Calculated properties

r2SCAN+U gives V2Si4O11 in P-1 an energy of formation of -2.86 eV per atom.

DFT-HSE06 predicts that Ca3Ga2Si3O12 in Ia-3d has an energy of formation of -2.84 eV per atom.

DFT-r2SCAN gives NbB in Fm-3m an energy of formation of -0.68 eV per atom.

r2SCAN+rVV10 gives Mg2TiN2 in P-3m1 an energy of formation of -1.23 eV per atom.

DFT-r2SCAN predicts that CaTi2O4 in Cmcm has an energy of formation of -3.23 eV per atom.

r2SCAN+U predicts that Fe9Ti7O24 in P1 has an energy of formation of -2.47 eV per atom.

r2SCAN+rVV10 gives LaMg3Ag2 in P6/mmm an energy of formation of -0.21 eV per atom.

rev-vdW-DF2 gives 1T-ZrS2 in P-3m1 an energy of formation of -1.64 eV per atom. When it is measured, the formation enthalpy is -569 kJ/mol (trigonal).

r2SCAN+rVV10 predicts that Ga15NbSe40 in P1 has an energy of formation of -0.46 eV per atom.

r2SCAN+rVV10 gives fcc Ir in Fm-3m an energy of formation of 0.00 eV per atom.

DFT-r2SCAN predicts that PrCu2Si2 in I4/mmm has an energy of formation of -0.61 eV per atom.

r2SCAN+U gives ScMo2O6 in P2_1 an energy of formation of -2.53 eV per atom.